Computed values

## amorphous In-Ga-Zn oxide (In:Ga:Zn = 1:1:4), O atom (bonded to 1 In and 3 Zn; 3.22 Å from the defect) at an O vacancy (charge +2; the missing O was bonded to 1 In and 3 Zn; nearest metals In at 1.6 Å, Zn at 2.5 Å, Zn at 2.5 Å, Zn at 2.7 Å and Ga at 3.0 Å)
DFT (r2SCAN) results
remark: not checked against measurements; a learned potential made the glass; without the cell's charged background, about 0.2 eV higher per unit of positive charge; with the core hole its sign may differ
initial-state O 1s binding-energy shift (relative to its element's mean in the defect-free film): 0.12 eV
initial-state O 1s binding-energy shift (relative to the same atom without the defect): 0.07 eV

## amorphous phase of In-Ga-Zn-O with 10:1:1 cation stoichiometry, O atom (bonded to 3 In and 1 Zn; 2.56 Å from the defect) at an O vacancy holding one H (charge -1; as H on metal; the missing O was bonded to 3 In; nearest metals In at 2.1 Å, In at 2.1 Å, In at 3.1 Å, In at 3.6 Å and Ga at 3.7 Å)
DFT (r2SCAN) results
remark: not checked against measurements; a learned potential made the glass; it may ionize in a larger cell; metals trap two of the electrons, and in HSE06 such forms are almost never as stable as charge +1; includes a lasting rearrangement of the glass; without the cell's charged background, about 0.2 eV higher per unit of positive charge; with the core hole its sign may differ
initial-state O 1s binding-energy shift (relative to its element's mean in the defect-free film): 0.11 eV
initial-state O 1s binding-energy shift (relative to the same atom without the defect): 0.05 eV

## amorphous oxide of In and Ga in the atomic ratio 1:5, O atom (bonded to 2 Ga; to 3 Ga without the defect; 2.82 Å from the defect) at interstitial H (charge -1; as a hydroxyl; nearest metals Ga at 2.5 Å, In at 2.6 Å, Ga at 2.7 Å, Ga at 3.0 Å and Ga at 3.1 Å)
DFT (r2SCAN) results
remark: not checked against measurements; a learned potential made the glass; metals trap two of the electrons, and in HSE06 such forms are almost never as stable as charge +1; without the cell's charged background, about 0.2 eV higher per unit of positive charge; with the core hole its sign may differ
initial-state O 1s binding-energy shift (relative to its element's mean in the defect-free film): -0.59 eV
initial-state O 1s binding-energy shift (relative to the same atom without the defect): -0.37 eV

## amorphous oxide of In and Zn in the atomic ratio 1:2, O atom (bonded to 2 In and 2 Zn; 2.96 Å from the defect) at interstitial H (charge -1; as a hydroxyl; nearest metals Zn at 2.3 Å, Zn at 2.4 Å, Zn at 2.5 Å, In at 2.8 Å and Zn at 3.0 Å)
DFT (r2SCAN) results
remark: not checked against measurements; a learned potential made the glass; metals trap two of the electrons, and in HSE06 such forms are almost never as stable as charge +1; without the cell's charged background, about 0.2 eV higher per unit of positive charge; with the core hole its sign may differ
initial-state O 1s binding-energy shift (relative to its element's mean in the defect-free film): 0.21 eV
initial-state O 1s binding-energy shift (relative to the same atom without the defect): -0.13 eV

## melt-quenched amorphous InGaZnO4 (quench rate 270 K/ps), O atom (bonded to 2 Ga and 1 Zn; 2.80 Å from the defect) at an O vacancy (charge +2; the missing O was bonded to 1 Ga and 2 Zn; nearest metals Zn at 2.2 Å, Zn at 2.4 Å, Ga at 2.5 Å, Ga at 2.7 Å and Ga at 2.7 Å)
DFT (r2SCAN) results
remark: not checked against measurements; a learned potential made the glass; includes a lasting rearrangement of the glass; without the cell's charged background, about 0.2 eV higher per unit of positive charge; with the core hole its sign may differ
initial-state O 1s binding-energy shift (relative to its element's mean in the defect-free film): 0.40 eV
initial-state O 1s binding-energy shift (relative to the same atom without the defect): 0.69 eV

## amorphous Ga-Zn oxide (Ga:Zn = 1:5), O atom (bonded to 4 Zn; 3.70 Å from the defect) (the higher in shift of 2 such) at interstitial H (charge -1; as a hydroxyl; nearest metals Zn at 2.3 Å, Zn at 2.4 Å, Ga at 2.5 Å, Zn at 2.5 Å and Zn at 2.6 Å)
DFT (r2SCAN) results
remark: not checked against measurements; a learned potential made the glass; it may ionize in a larger cell; metals trap two of the electrons, and in HSE06 such forms are almost never as stable as charge +1; includes a lasting rearrangement of the glass; without the cell's charged background, about 0.2 eV higher per unit of positive charge; with the core hole its sign may differ
initial-state O 1s binding-energy shift (relative to its element's mean in the defect-free film): 0.25 eV
initial-state O 1s binding-energy shift (relative to the same atom without the defect): -0.15 eV

## amorphous In-Ga oxide (In:Ga = 1:1), O atom (of a hydroxyl; neighbours Ga at 1.94 Å (which has 4 O), In at 2.15 Å (5 O); H at 0.970 Å; 0.97 Å from the defect) at interstitial H (charge -1; as a hydroxyl; nearest metals Ga at 2.4 Å, In at 2.6 Å, Ga at 2.9 Å, Ga at 3.0 Å and Ga at 3.1 Å)
DFT (r2SCAN) results
remark: not checked against measurements; a learned potential made the glass; metals trap two of the electrons, and in HSE06 such forms are almost never as stable as charge +1; includes a lasting rearrangement of the glass; without the cell's charged background, about 0.2 eV higher per unit of positive charge; with the core hole its sign may differ
initial-state O 1s binding-energy shift (relative to its element's mean in the defect-free film): 0.78 eV
initial-state O 1s binding-energy shift (relative to the same atom without the defect): 0.76 eV

## amorphous oxide of In and Ga in the atomic ratio 1:2, O atom (bonded to 1 In and 2 Ga; to 2 In and 2 Ga without the defect; 3.88 Å from the defect) at interstitial H (charge +1; as a hydroxyl; nearest metals Ga at 2.5 Å, In at 2.6 Å, In at 2.6 Å, In at 2.9 Å and In at 2.9 Å)
DFT (r2SCAN) results
remark: not checked against measurements; a learned potential made the glass; includes a lasting rearrangement of the glass; without the cell's charged background, about 0.2 eV higher per unit of positive charge; with the core hole its sign may differ
initial-state O 1s binding-energy shift (relative to its element's mean in the defect-free film): 0.15 eV
initial-state O 1s binding-energy shift (relative to the same atom without the defect): -0.19 eV

## amorphous phase of In-Ga-Zn-O with 5:1:3 cation stoichiometry, O atom (bonded to 2 In and 2 Zn; 3.17 Å from the defect) at an O vacancy holding two H (charge +2; as one H on metal and a hydroxyl; the missing O was bonded to 3 In and 1 Zn; nearest metals In at 2.1 Å, In at 2.1 Å, In at 2.6 Å, Zn at 2.7 Å and In at 3.6 Å)
DFT (r2SCAN) results
remark: not checked against measurements; a learned potential made the glass; includes a lasting rearrangement of the glass; without the cell's charged background, about 0.2 eV higher per unit of positive charge; with the core hole its sign may differ
initial-state O 1s binding-energy shift (relative to its element's mean in the defect-free film): 0.36 eV
initial-state O 1s binding-energy shift (relative to the same atom without the defect): 0.03 eV

## amorphous oxide of In and Ga in the atomic ratio 3:1, O atom (bonded to 4 In; 3.93 Å from the defect) at interstitial H (charge -1; as a hydroxyl; nearest metals In at 2.6 Å, In at 2.7 Å, In at 2.8 Å, In at 2.9 Å and In at 3.1 Å)
DFT (r2SCAN) results
remark: not checked against measurements; a learned potential made the glass; it may ionize in a larger cell; metals trap two of the electrons, and in HSE06 such forms are almost never as stable as charge +1; without the cell's charged background, about 0.2 eV higher per unit of positive charge; with the core hole its sign may differ
initial-state O 1s binding-energy shift (relative to its element's mean in the defect-free film): 0.01 eV
initial-state O 1s binding-energy shift (relative to the same atom without the defect): 0.02 eV

## amorphous oxide of Ga and Zn in the atomic ratio 1:1, O atom (bonded to 4 Zn; 3.20 Å from the defect) at an O vacancy holding one H (charge -1; as H on metal; the missing O was bonded to 2 Ga and 2 Zn; nearest metals Ga at 1.3 Å, Zn at 1.8 Å, Zn at 2.1 Å, Zn at 3.2 Å and Zn at 3.4 Å)
DFT (r2SCAN) results
remark: not checked against measurements; a learned potential made the glass; metals trap two of the electrons, and in HSE06 such forms are almost never as stable as charge +1; without the cell's charged background, about 0.2 eV higher per unit of positive charge; with the core hole its sign may differ
initial-state O 1s binding-energy shift (relative to its element's mean in the defect-free film): -0.26 eV
initial-state O 1s binding-energy shift (relative to the same atom without the defect): 0.06 eV

## amorphous In-Zn oxide (In:Zn = 1:3), O atom (bonded to 1 In and 3 Zn; 3.09 Å from the defect) at interstitial H (charge -1; as H on metal; nearest metals Zn at 1.7 Å, Zn at 1.7 Å, Zn at 2.6 Å, Zn at 2.6 Å and Zn at 2.7 Å)
DFT (r2SCAN) results
remark: not checked against measurements; a learned potential made the glass; usually not the lowest form at this charge; without the cell's charged background, about 0.2 eV higher per unit of positive charge; with the core hole its sign may differ
initial-state O 1s binding-energy shift (relative to its element's mean in the defect-free film): 0.48 eV
initial-state O 1s binding-energy shift (relative to the same atom without the defect): 0.01 eV

## amorphous phase of In-Ga-Zn-O with 2:1:2 cation stoichiometry, O atom (bonded to 2 In and 2 Zn; 3.98 Å from the defect) at an O vacancy (charge +2; the missing O was bonded to 2 Ga and 1 Zn; nearest metals Zn at 2.1 Å, Ga at 2.3 Å, Ga at 2.8 Å, Zn at 3.1 Å and In at 3.1 Å)
DFT (r2SCAN) results
remark: not checked against measurements; a learned potential made the glass; without the cell's charged background, about 0.2 eV higher per unit of positive charge; with the core hole its sign may differ
initial-state O 1s binding-energy shift (relative to its element's mean in the defect-free film): -0.17 eV
initial-state O 1s binding-energy shift (relative to the same atom without the defect): 0.20 eV

## amorphous In-Ga-Zn oxide (In:Ga:Zn = 3:1:1), O atom (bonded to 3 In and 1 Ga; 3.04 Å from the defect) at interstitial H (charge +1; as a hydroxyl; nearest metals In at 2.6 Å, In at 2.6 Å, In at 2.8 Å, In at 2.9 Å and In at 3.1 Å)
DFT (r2SCAN) results
remark: not checked against measurements; a learned potential made the glass; without the cell's charged background, about 0.2 eV higher per unit of positive charge; with the core hole its sign may differ
initial-state O 1s binding-energy shift (relative to its element's mean in the defect-free film): 0.09 eV
initial-state O 1s binding-energy shift (relative to the same atom without the defect): 0.06 eV

## amorphous In-Ga-Zn oxide (In:Ga:Zn = 1:1:2), O atom (bonded to 1 In, 1 Ga and 2 Zn; 2.72 Å from the defect) at interstitial H (charge -1; as a hydroxyl; nearest metals In at 2.5 Å, In at 2.6 Å, Zn at 2.6 Å, Zn at 2.8 Å and In at 2.9 Å)
DFT (r2SCAN) results
remark: not checked against measurements; a learned potential made the glass; metals trap two of the electrons, and in HSE06 such forms are almost never as stable as charge +1; without the cell's charged background, about 0.2 eV higher per unit of positive charge; with the core hole its sign may differ
initial-state O 1s binding-energy shift (relative to its element's mean in the defect-free film): 0.19 eV
initial-state O 1s binding-energy shift (relative to the same atom without the defect): -0.07 eV

## amorphous phase of In-Ga-Zn-O with 2:1:1 cation stoichiometry, O atom (bonded to 2 In, 1 Ga and 1 Zn; 3.42 Å from the defect) at an O vacancy holding one H (charge -1; as H on metal; the missing O was bonded to 2 In and 2 Zn; nearest metals Zn at 1.5 Å, In at 2.1 Å, In at 2.2 Å, Zn at 2.4 Å and In at 3.4 Å)
DFT (r2SCAN) results
remark: not checked against measurements; a learned potential made the glass; it may ionize in a larger cell; metals trap two of the electrons, and in HSE06 such forms are almost never as stable as charge +1; without the cell's charged background, about 0.2 eV higher per unit of positive charge; with the core hole its sign may differ
initial-state O 1s binding-energy shift (relative to its element's mean in the defect-free film): 0.54 eV
initial-state O 1s binding-energy shift (relative to the same atom without the defect): 0.16 eV

## amorphous phase of In-Ga-Zn-O with 3:1:2 cation stoichiometry, O atom (bonded to 2 In and 1 Zn; 3.32 Å from the defect) at interstitial H (charge -1; as a hydroxyl; nearest metals Zn at 2.3 Å, Ga at 2.4 Å, Zn at 2.7 Å, In at 2.8 Å and Ga at 2.8 Å)
DFT (r2SCAN) results
remark: not checked against measurements; a learned potential made the glass; it may ionize in a larger cell; metals trap two of the electrons, and in HSE06 such forms are almost never as stable as charge +1; includes a lasting rearrangement of the glass; without the cell's charged background, about 0.2 eV higher per unit of positive charge; with the core hole its sign may differ
initial-state O 1s binding-energy shift (relative to its element's mean in the defect-free film): -0.35 eV
initial-state O 1s binding-energy shift (relative to the same atom without the defect): -0.04 eV

## amorphous In-Ga-Zn oxide (In:Ga:Zn = 3:2:1), O atom (bonded to 3 In and 1 Ga; 2.96 Å from the defect) at an O vacancy (charge +2; the missing O was bonded to 3 In and 1 Ga; nearest metals In at 2.1 Å, In at 2.5 Å, In at 2.5 Å, Ga at 2.8 Å and Ga at 3.7 Å)
DFT (r2SCAN) results
remark: not checked against measurements; a learned potential made the glass; without the cell's charged background, about 0.2 eV higher per unit of positive charge; with the core hole its sign may differ
initial-state O 1s binding-energy shift (relative to its element's mean in the defect-free film): -0.23 eV
initial-state O 1s binding-energy shift (relative to the same atom without the defect): 0.01 eV

## non-crystalline Ga2O3, O atom (neighbours Ga at 1.89 Å (which has 5 O), Ga at 1.90 Å (4 O), Ga at 1.93 Å (4 O); 3.84 Å from the defect) at an O vacancy (charge +2; the missing O was bonded to 3 Ga; nearest metals Ga at 1.7 Å, Ga at 2.0 Å, Ga at 2.0 Å, Ga at 3.0 Å and Ga at 3.5 Å)
DFT (r2SCAN) results
remark: not checked against measurements; a learned potential made the glass; includes a lasting rearrangement of the glass; without the cell's charged background, about 0.2 eV higher per unit of positive charge; with the core hole its sign may differ
initial-state O 1s binding-energy shift (relative to its element's mean in the defect-free film): 0.67 eV
initial-state O 1s binding-energy shift (relative to the same atom without the defect): 0.86 eV

## amorphous phase of In-Ga-Zn-O with 4:1:1 cation stoichiometry, O atom (bonded to 4 In; 3.07 Å from the defect) at an O vacancy holding one H (charge -1; as H on metal; the missing O was bonded to 1 In and 2 Ga; nearest metals Zn at 1.7 Å, In at 1.8 Å, In at 2.3 Å, In at 2.4 Å and Ga at 3.5 Å)
DFT (r2SCAN) results
remark: not checked against measurements; a learned potential made the glass; metals trap two of the electrons, and in HSE06 such forms are almost never as stable as charge +1; without the cell's charged background, about 0.2 eV higher per unit of positive charge; with the core hole its sign may differ
initial-state O 1s binding-energy shift (relative to its element's mean in the defect-free film): 0.32 eV
initial-state O 1s binding-energy shift (relative to the same atom without the defect): -0.12 eV

## amorphous In-Zn oxide (In:Zn = 2:1), O atom (bonded to 3 In and 1 Zn; 3.30 Å from the defect) at an O vacancy holding one H (charge +1; as H on metal; the missing O was bonded to 3 In and 1 Zn; nearest metals Zn at 2.2 Å, In at 2.2 Å, In at 2.3 Å, In at 2.3 Å and Zn at 3.4 Å)
DFT (r2SCAN) results
remark: not checked against measurements; a learned potential made the glass; without the cell's charged background, about 0.2 eV higher per unit of positive charge; with the core hole its sign may differ
initial-state O 1s binding-energy shift (relative to its element's mean in the defect-free film): 0.03 eV
initial-state O 1s binding-energy shift (relative to the same atom without the defect): -0.17 eV

## non-crystalline In2O3, O atom (bonded to 3 In; 2.75 Å from the defect) at an O vacancy holding one H (charge +1; as H on metal; the missing O was bonded to 3 In; nearest metals In at 2.1 Å, In at 2.3 Å, In at 3.1 Å, In at 3.7 Å and In at 3.9 Å)
DFT (r2SCAN) results
remark: not checked against measurements; a learned potential made the glass; includes a lasting rearrangement of the glass; without the cell's charged background, about 0.2 eV higher per unit of positive charge; with the core hole its sign may differ
initial-state O 1s binding-energy shift (relative to its element's mean in the defect-free film): -0.27 eV
initial-state O 1s binding-energy shift (relative to the same atom without the defect): 0.22 eV

## amorphous In-Ga-Zn oxide (In:Ga:Zn = 1:4:1), O atom (bonded to 3 Ga; 2.45 Å from the defect) at an O vacancy holding one H (charge -1; as H on metal; the missing O was bonded to 3 Ga; nearest metals Ga at 1.5 Å, Ga at 1.6 Å, Ga at 2.1 Å, Ga at 2.7 Å and Ga at 3.4 Å)
DFT (r2SCAN) results
remark: not checked against measurements; a learned potential made the glass; metals trap two of the electrons, and in HSE06 such forms are almost never as stable as charge +1; without the cell's charged background, about 0.2 eV higher per unit of positive charge; with the core hole its sign may differ
initial-state O 1s binding-energy shift (relative to its element's mean in the defect-free film): -0.14 eV
initial-state O 1s binding-energy shift (relative to the same atom without the defect): -0.37 eV

## amorphous phase of In-Ga-Zn-O with 1:2:1 cation stoichiometry, O atom (bonded to 2 In and 2 Ga; 3.96 Å from the defect) at interstitial H (charge -1; as a hydroxyl; nearest metals Ga at 2.4 Å, In at 2.5 Å, Ga at 2.8 Å, Ga at 2.9 Å and In at 3.0 Å)
DFT (r2SCAN) results
remark: not checked against measurements; a learned potential made the glass; it may ionize in a larger cell; metals trap two of the electrons, and in HSE06 such forms are almost never as stable as charge +1; includes a lasting rearrangement of the glass; without the cell's charged background, about 0.2 eV higher per unit of positive charge; with the core hole its sign may differ
initial-state O 1s binding-energy shift (relative to its element's mean in the defect-free film): -0.40 eV
initial-state O 1s binding-energy shift (relative to the same atom without the defect): -0.04 eV

## amorphous phase of In-Ga-Zn-O with 1:3:2 cation stoichiometry, O atom (bonded to 2 Ga and 2 Zn; to 1 In and 2 Zn without the defect; 2.82 Å from the defect) at interstitial H (charge -1; as H on metal; nearest metals In at 1.8 Å, Zn at 2.2 Å, Zn at 2.9 Å, Zn at 2.9 Å and Ga at 3.1 Å)
DFT (r2SCAN) results
remark: not checked against measurements; a learned potential made the glass; usually not the lowest form at this charge; includes a lasting rearrangement of the glass; without the cell's charged background, about 0.2 eV higher per unit of positive charge; with the core hole its sign may differ
initial-state O 1s binding-energy shift (relative to its element's mean in the defect-free film): -0.41 eV
initial-state O 1s binding-energy shift (relative to the same atom without the defect): 0.21 eV

## amorphous In-Ga-Zn oxide (In:Ga:Zn = 1:3:6), O atom (bonded to 1 In, 1 Ga and 1 Zn; 1.53 Å from the defect) at an O vacancy (charge +2; the missing O was bonded to 1 In and 3 Zn; nearest metals Zn at 2.2 Å, In at 2.4 Å, Zn at 2.8 Å, Ga at 3.0 Å and Zn at 3.0 Å)
DFT (r2SCAN) results
remark: not checked against measurements; a learned potential made the glass; without the cell's charged background, about 0.2 eV higher per unit of positive charge; with the core hole its sign may differ
initial-state O 1s binding-energy shift (relative to its element's mean in the defect-free film): 0.18 eV
initial-state O 1s binding-energy shift (relative to the same atom without the defect): 0.19 eV

## amorphous phase of In-Ga-Zn-O with 4:2:3 cation stoichiometry, O atom (bonded to 3 In and 1 Ga; 3.54 Å from the defect) at interstitial H (charge +1; as a hydroxyl; nearest metals Zn at 2.5 Å, Zn at 2.5 Å, In at 2.5 Å, Ga at 2.8 Å and Ga at 2.8 Å)
DFT (r2SCAN) results
remark: not checked against measurements; a learned potential made the glass; without the cell's charged background, about 0.2 eV higher per unit of positive charge; with the core hole its sign may differ
initial-state O 1s binding-energy shift (relative to its element's mean in the defect-free film): 0.59 eV
initial-state O 1s binding-energy shift (relative to the same atom without the defect): 0.06 eV

## amorphous phase of In-Ga-Zn-O with 5:1:6 cation stoichiometry, O atom (bonded to 1 In and 3 Zn; 3.33 Å from the defect) at interstitial H (charge -1; as H on metal; nearest metals In at 1.9 Å, Zn at 1.9 Å, Zn at 3.0 Å, In at 3.1 Å and In at 3.3 Å)
DFT (r2SCAN) results
remark: not checked against measurements; a learned potential made the glass; usually not the lowest form at this charge; without the cell's charged background, about 0.2 eV higher per unit of positive charge; with the core hole its sign may differ
initial-state O 1s binding-energy shift (relative to its element's mean in the defect-free film): -0.68 eV
initial-state O 1s binding-energy shift (relative to the same atom without the defect): -0.05 eV

## amorphous oxide of In and Ga in the atomic ratio 2:1, O atom (bonded to 3 In and 1 Ga; 3.42 Å from the defect) at an O vacancy (charge 0; the missing O was bonded to 1 In and 2 Ga; nearest metals Ga at 2.0 Å, In at 2.1 Å, Ga at 2.3 Å, In at 2.4 Å and In at 3.2 Å)
DFT (r2SCAN) results
remark: not checked against measurements; a learned potential made the glass; with the core hole its sign may differ
initial-state O 1s binding-energy shift (relative to its element's mean in the defect-free film): 0.20 eV
initial-state O 1s binding-energy shift (relative to the same atom without the defect): 0.08 eV

## amorphous oxide of Ga and Zn in the atomic ratio 1:2, O atom (bonded to 3 Zn; 2.76 Å from the defect) at an O vacancy holding two H (charge 0; as two H on metals; the missing O was bonded to 1 Ga and 3 Zn; nearest metals Zn at 1.6 Å, Ga at 1.9 Å, Zn at 1.9 Å, Zn at 3.0 Å and Zn at 3.2 Å)
DFT (r2SCAN) results
remark: not checked against measurements; a learned potential made the glass; with the core hole its sign may differ
initial-state O 1s binding-energy shift (relative to its element's mean in the defect-free film): -0.66 eV
initial-state O 1s binding-energy shift (relative to the same atom without the defect): -0.13 eV

## amorphous In-Zn oxide (In:Zn = 1:5), O atom (bonded to 1 In and 3 Zn; 3.29 Å from the defect) at an O vacancy (charge 0; the missing O was bonded to 4 Zn; nearest metals Zn at 1.5 Å, Zn at 1.8 Å, Zn at 2.0 Å, Zn at 2.4 Å and Zn at 3.2 Å)
DFT (r2SCAN) results
remark: not checked against measurements; a learned potential made the glass; with the core hole its sign may differ
initial-state O 1s binding-energy shift (relative to its element's mean in the defect-free film): 0.03 eV
initial-state O 1s binding-energy shift (relative to the same atom without the defect): 0.01 eV